First-principles data

With DFT-LDA, we obtain for wurtzite AlN co-doped with Mg (25% of cation sites) and Ta (12.5% of cation sites) ((0001) film, +1% biaxial strain, one Al$_{30}$Mg$_{12}$Ta$_{6}$N$_{48}$ SQS) (remark: the same calculation in r2SCAN+rVV10 missed its lab check) an electromechanical coupling coefficient k_t² of 26.4 %.
With RPBE on rescaled r²SCAN geometries, we obtain for an unsupported 1.73-nm-thick nanosheet with (100) faces, made of Ir (Fm$\bar{3}$m) (9-layer slab) (remark: not checked against measurements) an E − E$_{bulk}$ per atom at 0 K of 0.273 eV per atom and an excess energy per unit nominal surface area at 0 K of 2.61 J/m2.
Calculations on a near-interface N vacancy in SiO$_{2}$/Si$_{3}$N$_{4}$ (a-Si$_{3}$N$_{4}$ side, 1.8 Å from interface 1, site with 3 Si nearest neighbors) with TASK (remark: one site in one model; a metastable level in HSE06; the defect moves or rebonds away from this site; the same calculation in HSE06 missed its lab check) yield a Fermi level above the amorphous Si$_{3}$N$_{4}$ VBM at which charge states +1 and 0 have equal formation energy of 2.10 eV and a Fermi level above the amorphous Si$_{3}$N$_{4}$ VBM at which charge states 0 and -1 have equal formation energy of 1.68 eV.
Calculations on Mn on Si's site in zinc-blende SiGe (F-43m) (an ordered alloy, net spin 4 μB at charge -1 and 5 μB at charge -2) with r²SCAN (remark: from an extrapolated curve; such barriers missed their lab check, and real ones can be far lower) yield a classical h⁺ capture barrier (CCD curve crossing, q$_{initial}$ = -2) of 2.16 eV.
Calculations on the dissociation of Sc(SiH$_{3}$)Cl$_{2}$⁻ into Sc(SiH$_{3}$)Cl and Cl⁻ in the gas phase with ωB97M-V//ωB97X-D3(BJ) (remark: not checked against measurements; unsure, as CCSD(T) disagrees) yield a dissociation energy at 0 K of 3.52 eV.
With HISS, we obtain for an S vacancy in the near-interface region of amorphous HfO$_{2}$ on a single MoS$_{2}$ layer (1.5 Å into the monolayer MoS2 from interface 1, total charge 0, reaction: the S vacancy + H2 → 2 H on its cations) (remark: one path at one site in one model; a lower spin state wasn't relaxed; not checked against measurements) an energy of the initial state with respect to the neutral site plus free H$_{2}$ of 0.31 eV, an apparent activation energy relative to the separated neutral site and gas-phase H$_{2}$ of 0.45 eV and a formation energy of the final state from the neutral site and gas-phase H$_{2}$ of -0.39 eV.
Calculations on Y on Mo's site in 2H-MoTe2 (P63/mmc) with DD-RSH-CAM (remark: this charge state isn't settled) yield a minimum Y–Te interatomic distance in charge state -3 of 2.90 angstrom and an off-center distance of the Y dopant, charge state -3 of 0.00 angstrom.
With GGA-PBEsol, we obtain for silver cluster containing 4 atoms on alpha-cristobalite SiO$_{2}$(101), single silanol density 4.9 per nm² (lowest-energy geometry found, no chemical reaction with the support) (remark: the same calculation in r2SCAN+rVV10 missed its lab check) a binding energy per atom relative to isolated adatoms (positive = bound) of 1.31 eV, a per-atom energy with the bulk metal as zero of 1.55 eV, a per-atom atomisation energy of the adsorbed cluster into gas-phase atoms, leaving the clean slab of 1.54 eV and an energy to split into supported clusters of 2 and 2 atoms of 0.73 eV.
Calculations on gaseous TaMe4 (name: tetramethyltantalum) with r²SCAN-D4//ωB97X-D3(BJ) (remark: not checked against measurements; a structure keeps a stray imaginary mode) yield a vertical IP of 5.95 eV, an adiabatic ionization energy (AIE) of 5.52 eV, a vertical electron affinity of 0.08 eV and an adiabatic electron affinity of 0.13 eV.
Calculations on the etch step (*Si)SiCl3 + Cl(g) → *Si• + SiCl4(g) (Cl• breaking the last Si-Si back bond; once the site has reacted with 2 Cl2; Ge in place of one of the site's Si neighbours) on Si(100)-(2×1), with one Cl on each dimer atom (1.18 nm² cell) with rev-vdW-DF2//r²SCAN+rVV10 (remark: not checked against measurements; includes the strain of a crowded layer; without the halogen atom's spin-orbit coupling) yield an energy of adsorption before the reaction step (negative if bound) of -0.47 eV, an energy change of reaction, separated reactants to products after desorption of -4.24 eV and a ΔE$_{rxn}$ (separated reactants → adsorbed products, before desorption) of -4.55 eV.
With rev-vdW-DF2, we obtain for a 4-atom W cluster on bare wurtzite ZnO(10-10) (unreacted with the surface) (remark: the same calculation in r2SCAN+rVV10 missed its lab check; rests on an intact structure that is metastable against reacting with the surface) an energy of the heaped or upright form less the flat-lying form of -0.26 eV.
With CCSD(T)//ωB97X-D3(BJ), we obtain for gas-phase formation of the bare Au⁺ ion via e⁻ + Au(N$_{2}$) → Au⁺ + N$_{2}$ + 2e⁻ (remark: not checked against measurements) a thermochemical threshold E$_{th}$(0 K) of 9.18 eV.
With HSE06 (relaxed in HSE06) + transition-state theory with r²SCAN prefactors, we obtain for vacant O site in amorphous In–Ga–Zn oxide (In:Ga:Zn = 4:2:3) (mean value over the sites) (remark: a learned potential made the glass; not checked against measurements) an order of magnitude (log10) of the per-second rate of the vacancy's lowest-barrier move at 100 °C, charge state +2 of 5.0, an order of magnitude (log10) of the per-second rate of the vacancy's lowest-barrier move at 250 °C, charge state +2 of 7.4 and an order of magnitude (log10) of the per-second rate of the vacancy's lowest-barrier move at 400 °C, charge state +2 of 8.6.
Calculations on O on an outer site of N in free-standing monolayer MoSi2N4 with r²SCAN+rVV10 (remark: depends on the cell's size; such values missed their lab check) yield a transition level ε(0/-) measured from the VBM of 2.30 eV, a transition level ε(0/-) measured down from the CBM of -0.40 eV and a defect level ε(0/-1) with respect to the vacuum level of -3.17 eV.
Calculations on Si–H bond oxidation in Si(OH)F$_{2}$-H by aqueous HO$_{2}$⁻ (stepwise oxidation mechanism, 3 additional explicit waters, etchant concentration 1 mol/L) with B3LYP-D4/C-PCM (remark: this method missed its lab check) yield a Gibbs energy change at 25 °C on going from the structure at the foot of the ωB97M-V barrier to the one at its top of 57.5 kJ mol⁻¹.
Calculations on the reaction HfCp(NMe2)3 → Hf(C5H5)(NMe2)2* + NMe2* (HfCp(NMe2)3 = (cyclopentadienyl)tris(dimethylamido)hafnium) on amorphous Ta2O5 with 4.7 OH per nm² (1.27 nm² cell, gas at 10 Pa) with transition-state theory on optB88-vdW//r²SCAN+rVV10 (remark: r2SCAN+rVV10 missed its lab check on sticking probabilities; one patch of a glass that a learned potential made; the slab has a lower form; with estimated vibrations) yield a common logarithm of the forward reaction rate coefficient (per second, from the adsorbed state) at 250 °C of 10.5.
Calculations on the reaction MoO2Cl2 → MoO2Cl* + Cl* at a full inhibitor layer of (dimethylamino)trimethylsilane (bound by SiMe3(NMe2) → SiC5H14N* + ½ H2; 1.9 per nm²) on bare Ru(0001) slab (surface cell area 1.57 nm², p = 10 Pa) with transition-state theory on optB88-vdW//r²SCAN+rVV10 (remark: not checked against measurements; a lower path may exist; from a constrained structure, not a true saddle; the inhibitors move aside, over an unknown barrier; the rate leaves out the wait in a deeper state, so may be far too fast; the top may be a constrained point on the way into the layer; with estimated vibrations) yield an Arrhenius activation energy at 400 °C, relative to the adsorbed state of 0.36 eV, a common logarithm of the forward reaction rate coefficient (per second, from the adsorbed state) at 400 °C of 10.4, a log10(k$_{rev}$/s⁻¹) at 400 °C of -2.1 and a log10 of the reactive uptake coefficient at 400 °C of -0.7.
With RPBE//rev-vdW-DF2, we obtain for the reaction SiH(CH3)3* → Si(CH3)3* + H* on Co(0001) (remark: the path may rise further; it probably has a faster way to split; only an estimate, as no saddle converged) an E$_{a}$,app (from the gas-phase reactant) of 0.94 eV.
Calculations on an O atom (neighbours Ga at 1.84 Å (which has 4 O), Ga at 1.86 Å (3 O), In at 2.30 Å (6 O); 2.48 Å from the defect) at an O vacancy (charge +1; the missing O was bonded to 2 Ga and 3 Zn; nearest metals Ga at 1.6 Å, Zn at 2.3 Å, Zn at 2.4 Å, Ga at 2.4 Å and Zn at 2.4 Å) in low-density a-InGaZnO$_{4}$ (ρ = 5.53 g/cm³) with HSE06 on r²SCAN geometries (remark: a learned potential made the glass; this form is never the stable one in HSE06) yield a N$_{s}$↑ − N$_{s}$↓ in the atom's PAW sphere of 0.007 electrons and an on-site p spin magnetisation within the PAW radius of 0.059 electrons.
With RPBE + Boltzmann transport, we obtain for ThCr2Si2-type YIr$_{2}$Si$_{2}$ (remark: the same calculation in r2SCAN missed its lab check) an electron-phonon resistivity at 373 K along [100] of 34.9 μΩ-cm, a ρ$_{ph}$ along the c axis at 373 K of 15.5 μΩ-cm and a directionally averaged electron-phonon resistivity at 373 K of 24.6 μΩ-cm.
Calculations on C in an interstitial position in baddeleyite-type HfO$_{2}$ (total magnetization (μB): 1 for q = +3, 0 for q = +2, metastable minimum for q = +2) with r²SCAN (remark: one charge is never the lowest (negative U); this method missed its lab check) yield a transition level ε(3+/2+) measured from the VBM of 1.62 eV and a transition level ε(3+/2+) measured down from the CBM of 2.97 eV.
Calculations on wurtzite GaN alloyed with Dy at 33.3% of the cation sites (no applied stress, one SQS realization with cell contents Ga$_{32}$Dy$_{16}$N$_{48}$) with r²SCAN (remark: not checked against measurements) yield a static dielectric constant perpendicular to c at fixed strain of 11.50 and a clamped static relative permittivity along the c axis of 14.53.
Calculations on gaseous CHBrI (name: bromoiodomethyl radical) with ωB97M-V//ωB97X-D3(BJ) yield a proportion of C 2p character in the vertically ionised molecular orbital of 57 %, a proportion of I 5p character in the vertically ionised molecular orbital of 22 %, a proportion of Br 4p character in the vertically ionised molecular orbital of 18 % and a r$_{rms}$ of the orbital vacated on vertical ionisation of 1.8 angstrom.
With r²SCAN, we obtain for a freestanding nanowire (growth direction [110], diameter 1.52 nm) of Au (Fm$\bar{3}$m) (30 atoms per unit cell, T = 300 K, transport along the wire axis, projected onto atomic spheres) a fraction of the ballistic conductance carried by undercoordinated atoms of 56.0 %.
With scalar-relativistic r²SCAN, we obtain for a neutral Xe atom interacting with a neutral Pb atom in vacuum (energetically lowest electronic state obtained) a highest occupied molecular orbital energy at a separation of 0.9 Å of -2.39 eV, a highest occupied molecular orbital energy at a separation of 1 Å of -2.71 eV, a highest occupied molecular orbital energy at a separation of 1.1 Å of -3.00 eV, a highest occupied molecular orbital energy at a separation of 1.2 Å of -3.23 eV, a highest occupied molecular orbital energy at a separation of 1.3 Å of -3.41 eV and a highest occupied molecular orbital energy at a separation of 1.4 Å of -3.52 eV.
Calculations on the gas-phase dissociative electron attachment e⁻ + Zr(NMe2)(OH) → Zr(NMe2)⁻ + OH with CCSD(T)//ωB97X-D3(BJ) (remark: not checked against measurements; a ground state's spin is unsure) yield a thermochemical threshold E$_{th}$(0 K) of 4.99 eV.
With LAK on r²SCAN geometries, we obtain for GaAs (F-43m) with Si on 1.56% of the As sites (3.4×10²⁰ cm⁻³) (periodic array of neutral dopants, at the undoped r2SCAN lattice, no spin-orbit coupling) (remark: not checked against measurements) a shift of the valence band maximum on doping, referenced to the host atomic cores of 0.067 eV, a remaining spectral weight at the top of the valence band of 95 %, a Si-projected weight of the valence-band edge of 2.8 %, a CBM shift upon doping, with host-core alignment of 0.039 eV, a retained spectral weight at the conduction band minimum (CBM) of 97 % and a Si character at the bottom of the conduction band of 0.2 %.
With HSE06 on r²SCAN geometries, we obtain for an O atom (bonded to 1 In, 1 Ga and 1 Zn at 1.81 to 2.22 Å) in a-In–Ga–Zn–O with cation ratio In:Ga:Zn = 3:1:2 (melt-quench model no. 5, without defects) (remark: such values missed their lab check; a learned potential made the glass; the sign means little, as η is near 1) an electric quadrupole coupling constant C_Q of the O-17 nucleus of -3.74 MHz.
Calculations on B2 Mg$_{0.5}$Hg$_{0.5}$ with RPBE + Boltzmann transport with electron-phonon scattering (remark: the same calculation in r2SCAN missed its lab check; may not be converged; the phonons aren't converged) yield a phonon-limited electrical resistivity at 295 K of 6.80 μΩ-cm and a phonon-limited electron mean free path at 295 K, calculated as ρλ divided by the phonon-limited resistivity of 11.4 nm.
Calculations on the gas-phase reaction V(OSiMe3)4 → V(OSiMe3)3 + OSiMe3 with r²SCAN-D4//PBE0-D3(BJ) (remark: not checked against measurements) yield a bond strength as the dissociation enthalpy at T = 298 K of 418.3 kJ mol⁻¹.
With transition-state theory on PBE0-D3(BJ), we obtain for the gas-phase reaction Ge(NMe2)2 → GeH(NMe2) + MeN=CH2 (remark: not checked against measurements) a log10 k∞ (s⁻¹) at 200 °C of -3.3, a log10 k∞ (s⁻¹) at 300 °C of -0.3 and a log10 k∞ (s⁻¹) at 400 °C of 1.8.
Calculations on the third transition state in the aqueous cleavage of the Si-O bond of Si(OH)2-O in the ring Si(OH)2O(Si(OH)2O)2 (a cluster model of strained SiO2) by acid hydrolysis with H3O⁺ (3 further explicit waters, etchant at 1 mol/L, associative path; at this point: Si-O breaks and H transfer) with ωB97M-V/SMD//B3LYP-D4 yield a WBI(Si–O_leaving) of 0.21, an IAO atomic charge at the Si centre of 1.93 e and a leaving-oxygen IAO charge of -0.86 e.